Simulation summary

Task: estimate the DFT (PBEsol) result for monoclinic Ga₂AlN₂P (C2) (remark: doubtful: it relaxed to a cell whose proportions differ from the given one's by over 8%).
Answer: calculated band gap 0.00 eV

Task: estimate the sX-LDA result for trigonal ZrW₂CrMo₂N₆ (P312).
Answer: calculated band gap 0.00 eV